Simulation summary

Within DD-r2SCAN, an interstitial N atom (Nᵢ) in 3C-carborundum (spin magnetic moments of 1 and 0 μB in charge states 0 and -1, respectively) (remark: a lower electronic state was found; the carrier changes its orbital on the way; such barriers missed their lab check, and real ones can be far lower) is found to have a classical electron-capture energy barrier from the crossing of the configuration-coordinate curves, initial charge 0 of 0.34 eV, an Eb (Marcus), electron capture, q = 0 of 0.15 eV and a Marcus barrier for valence-band hole capture by the -1 charge state of 0.57 eV.